DFT results

Task: estimate the DFT (r2SCAN) result for Sc$_2$Pt$_3$Zn in P4/nmm.
Answer: volume 16.4 Å³ per atom

Q: What does r²SCAN+U give for CoMnO$_3$(OH) in Pc?
A: The density is 5.34 g/cm³ and the energy above competing phases is 44 meV/atom.